First-principles data

zinc blende Ge0.5Si0.5, Sn replacing Ge (Sn_Ge), ordered structure, neutral charge state, defect concentration 1×10²⁰ cm⁻³ | PBEsol (partly with r²SCAN force constants) + T-matrix and Boltzmann transport (remark: the same calculation in r2SCAN missed its lab check; the real, disordered material conducts heat much less well) | lattice contribution to thermal conductivity at 300 K including boundary scattering with L_b = 20 nm: 8.20 W/m·K | lattice contribution to thermal conductivity at 300 K including boundary scattering with L_b = 100 nm: 18.1 W/m·K | lattice contribution to thermal conductivity at 300 K including boundary scattering with L_b = 1000 nm: 35.5 W/m·K
an isolated pair of neutral Mn and Rh atoms, lowest electronic state found, spin-unrestricted | scalar-relativistic r²SCAN | net unpaired electron count at an internuclear distance of 0.6 Å: 2 | net unpaired electron count at an internuclear distance of 0.7 Å: 4 | net unpaired electron count at an internuclear distance of 0.8 Å: 4 | net unpaired electron count at an internuclear distance of 0.9 Å: 4 | net unpaired electron count at an internuclear distance of 1 Å: 2 | net unpaired electron count at an internuclear distance of 1.1 Å: 2
interstitial oxygen near the interface of SiO2 with Si0.75Ge0.25(110) pseudomorphically strained to Si, 0.3 Å into the Si0.75Ge0.25 from interface 1, bonded to 2 Si at charge 0 | r2SCAN (remark: one site in one model; shallow levels aren't counted) | lowest-energy charge state over the entire Si0.75Ge0.25 bandgap: 0.00 e
low quartz (silica), B-P pair (B_Si–P_Si), in the q = 0 charge state | r2SCAN (remark: such values missed their lab check) | initial-state O 1s BE shift vs. pristine bulk (one atom, 0.7 Å from defect center): -1.10 eV | initial-state O 1s BE shift vs. pristine bulk (one atom, 2.1 Å from defect center): -0.37 eV | initial-state O 1s BE shift vs. pristine bulk (one atom at 2.4 Å from the defect center, lower-valued of 2 distinct environments there): -0.30 eV | initial-state O 1s core-level binding energy shift relative to the pristine crystal for an atom 2.4 Å from the defect center (higher value of 2 inequivalent site types at that distance): 0.87 eV | initial-state O 1s BE shift vs. pristine bulk (one atom, 2.5 Å from defect center): -0.36 eV | initial-state O 1s BE shift vs. pristine bulk (one atom, 2.8 Å from defect center): 0.89 eV
surface reaction CHNH2_ads → CNH2_ads + H_ads on IrAl(110), Al/Ir termination | harmonic transition-state theory on rev-vdW-DF2 (remark: this method missed its lab check on barriers) | 200 °C forward rate constant, log10(k/s⁻¹): 4.3 | 300 °C forward rate constant, log10(k/s⁻¹): 5.8 | 400 °C forward rate constant, log10(k/s⁻¹): 6.9 | log10 of the site-normalized backward rate constant in s⁻¹ at unit coverages, 300 °C: 1.4
amorphous In-Ga mixed oxide with a molar In-to-Ga ratio of 3:1, In atom (bonded to 6 O; 3.93 Å from the defect) at interstitial H (charge +1; as a hydroxyl; nearest metals In at 2.6 Å, In at 2.7 Å, In at 2.8 Å, Ga at 2.9 Å and In at 3.5 Å) | r2SCAN (remark: not checked against measurements; a learned potential made the glass; without the cell's charged background, about 0.2 eV higher per unit of positive charge; with the core hole its sign may differ) | In 1s XPS binding energy shift (initial-state approximation) referenced to the mean of all In sites in the defect-free film: 0.17 eV | In 1s binding energy shift without final-state effects, relative to the same atom in the absence of the defect: 0.09 eV
W2CoB2 in Immm, averaged over orientations, single crystal with fully diffuse surfaces | r²SCAN + a Boltzmann size-effect model (remark: not checked against measurements; its bulk resistivity comes from a calculation that missed its lab check) | line resistivity at 295 K (5 nm CD, aspect ratio 1): 40.9 μΩ cm | line resistivity at 295 K (10 nm CD, aspect ratio 1): 29.5 μΩ cm | line resistivity at 295 K (20 nm CD, aspect ratio 1): 23.9 μΩ cm | line resistivity at 295 K (50 nm CD, aspect ratio 1): 20.7 μΩ cm
AlMe2Cl adsorbed on diamond(100)-(2×1), with one H on each dimer atom, intact molecule, surface coverage 0.99 nm^-2 | HSE06-D3//r²SCAN+rVV10 (remark: not checked against measurements; counts from the monomer, though the vapour can be largely dimers) | adsorption energy, defined as E(adsorbate/surface) − E(surface) − E(free adsorbate): -0.51 eV
amorphous InGaZnO4, Ga atom (neighbours O at 1.83, 1.86, 1.87 and 2.16 Å; nearest metal Zn at 2.70 Å; 1.83 Å from the defect) at an O vacancy (charge +1; the missing O was bonded to 1 Ga and 2 Zn; nearest metals Zn at 1.8 Å, Ga at 1.8 Å, Zn at 2.3 Å, Zn at 2.6 Å and Zn at 3.2 Å) | r2SCAN (remark: a learned potential made the glass; it may ionize in a larger cell; this form is never the stable one in HSE06) | s-channel spin population in the atom's projector augmented-wave sphere: 0.039 electrons | p-electron spin moment of the atom within its PAW sphere: 0.048 electrons | d spin density integrated over the atom's PAW sphere: 0.011 electrons
rhodium (Rh) in #225, F_i migration | r²SCAN + harmonic transition-state theory (remark: not checked against measurements; most of the impurity would be trapped at vacancies, so a measured diffusivity would be lower) | log₁₀ D (D in m²/s) at 100 °C: -20.5 | log₁₀ D (D in m²/s) at 400 °C: -14.4 | log₁₀ D (D in m²/s) at 800 °C: -11.6 | activation energy for diffusion from the Arrhenius slope at 400 °C: 1.02 eV | base-10 logarithm of the Arrhenius prefactor for diffusion in m²/s at 400 °C: -6.8
a-InGaZnO (In:Ga:Zn = 4:1:1), O atom (bonded to 3 In and 1 Zn; 3.28 Å from the defect) at interstitial H (charge +1; as a hydroxyl; nearest metals In at 2.6 Å, Zn at 2.6 Å, In at 2.7 Å, In at 2.8 Å and Ga at 3.2 Å) | LAK on r²SCAN geometries (remark: such values missed their lab check; a learned potential made the glass) | nuclear quadrupole coupling constant C_Q of ¹⁷O: 1.86 MHz
clean tungsten (110) surface, reaction acetone → C3H5O* + H* (by C-H scission), lateral cell area: 1.13 nm² | rev-vdW-DF2//r²SCAN+rVV10 (remark: r2SCAN+rVV10 missed its lab check on barriers) | apparent barrier (transition state vs. separated reactants): -1.47 eV